Simulation summary

## (10-11)-oriented rhombohedral Sn<sub>2</sub>Se<sub>3</sub> surface [No. 167], 5.8 Å slab
DFT-r2SCAN results
conduction band minimum below the vacuum level: 4.67 eV

## SrRh6Sn3As [P-6m2], neutral Sr interstitial, 33-atom cell
MS0 results
D(E) averaged from about 0.4 eV below to about 0.4 eV above E<sub>F</sub>: 0.399 states/eV per atom

## orthorhombic PbCsBr<sub>3</sub> [No. 63]
PET-MAD-S 1.6 (machine-learned potential) results
arithmetic mean of the Voigt and Reuss shear moduli: 7.11 GPa
Hill-averaged Young's modulus: 18.76 GPa
polycrystalline Poisson's ratio ν (Hill average): 0.319
polycrystalline P-wave velocity: 2.322 km/s
v<sub>t</sub> (polycrystal): 1.198 km/s
Debye temperature (elastic): 117.9 K
experiment: PbCsBr3 (Pnma): Young's modulus = 15.8 GPa

## MoSi2-type Ti2Pd [I4/mmm], Rh substituting for Pd, 1 in 9
r²SCAN+SOC results
remark: doubtful: it includes the strain energy of another functional's geometry
ΔE<sub>sub</sub>: -0.51 eV

## delafossite CuLaO<sub>2</sub>, Bi replacing Cu, site fraction 1/8
DFT-r2SCAN results
net spin magnetisation per cell: 2 μB

## TaWMo2 [Imm2], (010) surface, 9.0 Å film
r²SCAN+SOC results
work function Φ: 4.63 eV

## (010)-oriented monoclinic Zn<sub>2</sub>MgO<sub>3</sub> surface [No. 9], 9.6 Å slab
MACE-MPA-0 (machine-learned potential) results
specific surface energy: 1.13 J/m2

## Ba2SrIn [P4mm], Ca substituting for Ba (12-fold site), 1 in 16
DFT-PBEsol results
ΔE<sub>sub</sub>: 0.02 eV

## orthorhombic Hf<sub>2</sub>PbBaO<sub>6</sub> [No. 38]
DFT-HSE06 results
theoretical widest band gap in the vicinity of the Fermi level: 5.110 eV
theoretical E<sub>gap</sub> (HOMO-LUMO): 5.110 eV

## monoclinic Nb<sub>2</sub>CuSe<sub>6</sub> [No. 12], 2D sheet, 2L
HSE06+D3(BJ) results
D(E) averaged from about 0.2 eV below to about 0.2 eV above E<sub>F</sub>: 0.334 states/eV per atom

## (110)-oriented cubic ZnNiRuSc surface [No. 216], 6.4 Å slab
HISS results
D(E) averaged from about 0.2 eV below to about 0.2 eV above E<sub>F</sub>: 0.493 states/eV per atom

## triclinic HgPF<sub>6</sub>Br [No. 1]
DFT (LDA) results
theoretical bandgap: 1.84 eV

## hexagonal Bi<sub>2</sub>GaZr<sub>6</sub> [No. 189]
DFT-PBEsol results
enthalpy of formation: -0.50 eV per atom

## tetragonal RhRu<sub>2</sub>Ta [No. 123], neutral Ta-on-Rh antisite, 32-atom supercell
DFT-PBEsol results
D(E) averaged from about 0.4 eV below to about 0.4 eV above E<sub>F</sub>: 0.909 states/eV per atom

## orthorhombic NbTi<sub>3</sub>C<sub>2</sub>N<sub>2</sub> [No. 65], neutral Ti monovacancy (next to 2 C and 4 N), 32-atom supercell
DFT (LDA) results
D(E) averaged from about 0.4 eV below to about 0.4 eV above E<sub>F</sub>: 0.302 states/eV per atom

## Hf2PtSe4TeS [Cm]
HSE06+D3 results
theoretical bandgap: 0.86 eV

## KGeVCl6 [P312]
r²SCAN+rVV10 results
remark: doubtful
effective mass of electrons: 5.65 m0

## BiSbSeTe2, sheet
r²SCAN+rVV10 results
remark: doubtful
conduction band minimum below the vacuum level: 4.35 eV

## monoclinic YLaSr<sub>2</sub>O<sub>8</sub> [No. 8]
DFT-r2SCAN results
enthalpy of formation: -2.50 eV per atom

## (010)-oriented orthorhombic MoCrAs<sub>2</sub> surface [No. 26], 12.5 Å slab
DFT-HSE06 results
remark: doubtful: it includes the strain energy of another functional's geometry
specific surface energy: 2.40 J/m2

## ScHfIrPd [F-43m]
PET-OMat-S (machine-learned potential) results
enthalpy of formation: -0.92 eV per atom

## (010)-oriented monoclinic AlGaPSb surface [No. 8], 10.2 Å slab
DFT-PBEsol results
conduction band minimum below the vacuum level: 4.05 eV

## rhombohedral YRbO<sub>2</sub> [No. 166], Hf replacing Y, site fraction 1/7
DFT-PBEsol results
cell parameter a: 3.432 Å
unit cell dimension c: 19.34 Å
average bond length at the dopant site (6 nearest neighbors): 2.131 Å
relative variation of the volume per atom: -1.681 %

## orthorhombic AlSc<sub>3</sub>N<sub>4</sub> [No. 59]
DFT-r2SCAN results
enthalpy of formation: -1.94 eV per atom

## orthorhombic CuGeO<sub>3</sub>, 2D sheet, thickness 1 layer
rVV10+SOC results
remark: not the ground state; doubtful: the run may have ended in a false, metastable or unconverged electronic or spin state
work function Φ: 6.47 eV

## monoclinic Al<sub>2</sub>Ga<sub>5</sub>P<sub>5</sub>As<sub>2</sub> [No. 8], neutral Ga monovacancy (site 5 of 5), 28-site supercell, all Δμ = 0 relative to the elemental phases
SCAN+rVV10 results
remark: doubtful: it includes the strain energy of another functional's geometry
formation energy E<sub>f</sub>: 4.74 eV

## CsKNaP [P-3m1], (10-10) surface, 9.0 Å film
DFT-r2SCAN results
ionization potential: 1.84 eV

## rhombohedral FeNb<sub>3</sub>Zr<sub>2</sub> [No. 166], Sc replacing Nb, 8.33% Sc doping
DFT-PBEsol results
D(E) averaged from about 0.4 eV below to about 0.4 eV above E<sub>F</sub>: 0.951 states/eV per atom

## (11-20)-oriented trigonal HfScN surface [No. 156], 6.4 Å slab
DFT-r2SCAN results
specific surface energy: 1.99 J/m2

## rutile MgF<sub>2</sub> [No. 136]
DFT-r2SCAN results
elastic stiffness constant C<sub>44</sub>: 56.75 GPa
polycrystalline Poisson's ratio ν (Hill average): 0.278
polycrystalline P-wave velocity: 7.484 km/s
v<sub>t</sub> (polycrystal): 4.153 km/s
Debye temperature (elastic): 622.2 K
experiment: C44 = 56.5 GPa (single crystal), Poisson's ratio = 0.269, longitudinal speed of sound = 7.41 km/s (rutile, polycrystal, 298 K, ultrasonic pulse), transverse speed of sound = 4.14 km/s (rutile, polycrystal), Debye temperature = 535 K (tetragonal, single crystal)

## (110)-oriented cubic InAg<sub>2</sub>Zr surface [No. 225], 9.5 Å slab
rev-vdW-DF2 results
theoretical bandgap: 0.00 eV

## tetragonal Na<sub>2</sub>RbSbO<sub>4</sub> [No. 121]
HSE12s results
theoretical bandgap: 4.83 eV